When HfSSe₇Zr₃ (C2, monoclinic) is calculated with PET-OMAD-S (machine-learned potential), the volume per atom is 24.7 Å^3/atom.